## magnesium zinc chloride (MgZn2Cl6) [C2/m]
DFT (LDA) results
remark: doubtful: it includes the strain energy of another functional's geometry
ΔEf: -1.66 eV atom⁻¹

## copper zinc zirconium selenide (Cu2ZnZrSe4) [I-42m]
SevenNet-0 (machine-learned potential) results
ΔEf: -0.62 eV atom⁻¹

## lanthanum potassium sulfide (La5KS8) [I-4]
DFT-PBEsol results
ΔEf: -2.16 eV atom⁻¹

## BaPd2Si [P63/mmc]
DFT-PBEsol results
ΔEf: -0.69 eV atom⁻¹

## Ti-Co-Al compound TiCo4Al3 [I4/mmm]
SevenNet-l3i5 (machine-learned potential) results
ΔEf: -0.65 eV atom⁻¹

## IrCo2PdSi4 [Pmmm]
DFT-r2SCAN results
ΔEf: -0.17 eV atom⁻¹

## zirconium palladium germanide (ZrPdGe) [P-6m2]
DFT-PBEsol results
ΔEf: -0.88 eV atom⁻¹

## Ca-Au-Bi compound CaAuBi [P63/mmc]
DFT-PBEsol results
ΔEf: -0.64 eV atom⁻¹